HSE06 gives Lu3Cu3Ga8 (Immm, No. 71) (crystal structure from r²SCAN, cell edges a, b, c in order of increasing length) a specific Sharvin conductance, (001) plane of 0.230 ×10¹⁵ S/m², a specific Sharvin conductance, (100) plane of 0.300 ×10¹⁵ S/m², a specific Sharvin conductance, (010) plane of 0.300 ×10¹⁵ S/m², a specific Sharvin conductance, (110) plane of 0.296 ×10¹⁵ S/m², a specific Sharvin conductance, (101) plane of 0.294 ×10¹⁵ S/m² and a specific Sharvin conductance, (011) plane of 0.297 ×10¹⁵ S/m².
r2SCAN+rVV10 predicts that TiO2:Al (rutile, 2 Al_Ti + 1 V_O in 8 f.u.) (lowest arrangement found, (101) film strained 50% of the way to the lattice of RuO2, space group P1) (remark: not checked against measurements) has a ⟨Al–X⟩ bond length of 1.872 Å, a smallest nearest-neighbor distance around Al of 1.781 Å, an effective number of neighbours coordinating aluminum of 5.4, a largest deviation of Al from its ideal lattice site of 0.29 Å, a ⟨Ti–X⟩ bond length of 1.926 Å and a smallest nearest-neighbor distance around Ti of 1.751 Å.
r2SCAN-D4/SMD//B3LYP-D4 gives the aqueous cleavage of the Y-O bond of Y(OH)2(H2O)-OSi(OH)3 (a cluster model of a silicate of Y) by acid hydrolysis with H3O⁺ (1 M etchant, +3 explicit H2O, hydrolytic cleavage) (remark: this method missed its lab check; includes the metal's uptake of water; the metal may hold too few waters; forms with a further bridge, which can be much lower, were left out) a G_rel of the reactant complex (RC) at 25 °C, with the infinitely separated reactants set to zero of -84.2 kJ/mol, an activation free energy ΔG‡ for breaking the Y-O bond at 25 °C (referenced to infinitely separated reactants) of -53.0 kJ/mol and a Gibbs energy ΔG of the post-reactive complex relative to the reactants at infinite separation (25 °C) of -65.5 kJ/mol.
HSE06 on r2SCAN geometries gives an In atom (bonded to 5 O; 2.93 Å from the defect) at interstitial H (charge -1; as a hydroxyl; nearest metals In at 2.4 Å, In at 2.5 Å, In at 2.6 Å, In at 2.7 Å and In at 2.9 Å) in a-In–Ga–Zn–O with cation ratio In:Ga:Zn = 10:1:1 (remark: such values missed their lab check, which had only other elements; a learned potential made the glass; the structure isn't a minimum in HSE06; it may ionize in a larger cell; metals trap two of the electrons, and in HSE06 such forms are almost never as stable as charge +1; includes a lasting rearrangement of the glass) a ¹¹⁵In C_Q of -216 MHz.
r2SCAN on r2SCAN+rVV10 geometries gives a surface N atom (bonded to 2 H and 2 Si; donating 2 H bonds to N; 1.4 Å below the adsorbate-free surface's top heavy atom) beside the adsorbed product of the step N-TaCl4* + NH3 → N-TaCl3(NH2)* + HCl (earlier: TaCl5 binds at N-H and loses Cl as HCl) on β-Si3N4(0001) surface with 6.0 NH2 and 6.0 NH groups per nm² (adsorbed at an areal density of 0.67/nm²) (remark: the product may have lower forms) a ground-state Bader charge of N of -1.84 e and a Bader atomic charge q(N) in the core-hole final state, hole charge counted of -1.57 e.
transition-state theory on CCSD(T)//PBE0-D3(BJ) predicts that the gas-phase reaction AlMe2(OiPr) + NH3 → AlMe(NH2)(OiPr) + CH4 (remark: not checked against measurements; the barrier from the reactants' complex may be much higher) has a log10 of the pseudo-first-order rate constant in s⁻¹ at 100 Pa of co-reactant and 200 °C of -1.5, a log10 of the pseudo-first-order rate constant in s⁻¹ at 100 Pa of co-reactant and 300 °C of -0.8 and a log10 of the pseudo-first-order rate constant in s⁻¹ at 100 Pa of co-reactant and 400 °C of -0.3.
B2GP-PLYP-D3(BJ)//ωB97X-D3(BJ) predicts that the gas-phase dissociative ionization e⁻ + MoOCl(NEt2) → MoO(NEt2) + Cl⁺ + 2 e⁻ (remark: not checked against measurements; a ground state's spin is unsure) has a thermochemical reaction threshold ΔE(0 K) of 17.39 eV.
r2SCAN gives the bound F–vacancy pair, with the vacancy on the Al site, in RhAl (Pm-3m, No. 221) (remark: not checked against measurements) a log₁₀(N_vac/N_host) for a trapped F fraction of 0.5 at T = 100 °C of -21.3, a log₁₀(N_vac/N_host) for a trapped F fraction of 0.5 at T = 400 °C of -12.2 and a log₁₀(N_vac/N_host) for a trapped F fraction of 0.5 at T = 800 °C of -8.0.
r2SCAN with semicore states gives an O atom (bonded to 1 In, 1 Ga and 2 Zn at 1.88 to 2.48 Å) in amorphous InGaZnO4 of low density (5.24 g/cm³) (defect-free, quenched sample 6) (remark: such values missed their lab check; a learned potential made the glass; the sign means little, as η is near 1) a ¹⁷O quadrupolar coupling constant C_Q of 3.57 MHz.
RPBE-D3//r2SCAN+rVV10 gives HF on the (101) surface of α-cristobalite SiO2 carrying 4.9 OCH3 groups per nm² (intact molecule, surface coverage 0.61 nm^-2) (remark: not checked against measurements) an adsorption energy (negative if bound) of -0.44 eV.
HSE06 ΔSCF on r2SCAN geometries predicts that a Zn atom (neighbours O at 1.90, 1.98 and 2.15 Å; H at 1.62 Å; nearest metal Ga at 2.63 Å; 1.62 Å from the defect) at an O vacancy holding one H (charge -1; as H on metal; the missing O was bonded to 2 In, 1 Ga and 1 Zn; nearest metals In at 2.1 Å, Zn at 2.1 Å, Ga at 2.1 Å, In at 2.2 Å and Zn at 3.3 Å) in a-In–Ga–Zn–O with cation ratio In:Ga:Zn = 2:1:3 (remark: not checked against measurements; a learned potential made the glass; metals trap two of the electrons, and in HSE06 such forms are almost never as stable as charge +1; includes a lasting rearrangement of the glass; without the cell's charged background, about 0.2 eV higher per unit of positive charge) has a ΔBE(Zn 2p) relative to the Zn mean in the defect-free film of 0.62 eV.
r2SCAN+rVV10//rev-vdW-DF2 predicts that adsorbed SiF3 on the Si termination of C49-TiSi2(021) (indexed with a < c < b) (remark: the same calculation in rev-vdW-DF2 missed its lab check) has a formation energy (gas-phase references: HF, SiH4, H2) of -4.82 eV.
ωB97X-D3(BJ) gives gaseous PtF4⁻ (doublet, anion of: platinum tetrafluoride) a Hirshfeld charge on Pt of 0.44 e, a charge on each fluorine atom by Hirshfeld partitioning of -0.36 e, a Hirshfeld spin density on Pt of 0.71 and a Hirshfeld spin on each F of 0.07.
RPBE + harmonic transition-state theory on rescaled r2SCAN geometries and vibrations gives H migration by the interstitial mechanism in Al3Sc (Pm-3m) (no tunneling) (remark: not checked against measurements) a log10 of the diffusion coefficient in m²/s at 100 °C of -8.8, a log10 of the diffusion coefficient in m²/s at 400 °C of -7.9, a log10 of the diffusion coefficient in m²/s at 800 °C of -7.5, an activation energy for diffusion from the Arrhenius slope at 400 °C of 0.15 eV and a log10 D_0 (D_0 in m²/s, T = 400 °C) of -6.8.
LAK on r2SCAN geometries predicts that an O atom (bonded to 1 In and 2 Ga; 3.03 Å from the defect) at an O vacancy holding one H (charge -1; as H on metal; the missing O was bonded to 1 In, 2 Ga and 1 Zn; nearest metals Zn at 1.8 Å, In at 2.2 Å, Ga at 2.4 Å, Ga at 3.1 Å and Zn at 3.4 Å) in amorphous In-Ga-Zn oxide (In:Ga:Zn = 1:2:1) (remark: such values missed their lab check; a learned potential made the glass; it may ionize in a larger cell; metals trap two of the electrons, and in HSE06 such forms are almost never as stable as charge +1) has a ¹⁷O quadrupolar coupling constant C_Q of 5.41 MHz.
HSE06 gives N on O's site in amorphous In-Zn oxide (In:Zn = 1:1) (at an O site originally bonded to In at 2.08 Å, In at 2.12 Å, In at 2.15 Å) (remark: a learned potential made the glass; not checked against measurements, and a related check on crystals missed; a single hole may be bound too weakly; one site in one model; may include the glass's own relaxation; includes a lasting rearrangement of the glass) a (0/1+) thermodynamic transition level below the conduction band edge of 1.42 eV and a (0/1+) thermodynamic transition level above the valence band edge of 0.52 eV.